Computed values

DFT-r2SCAN run on Ti4InSnC2 (space group P-6m2) finished: density of states N(E) averaged over approximately EF ± 0.4 eV = 0.406 states/eV per atom
WC run on Cs2PdS2 (space group Immm), chlorine at the sulfur position (Cl_{S}), 1-in-14 replacement finished: total magnetic moment per cell = 1 Bohr magnetons, highest spin magnetic moment among all atomic sites = 0.423 Bohr magnetons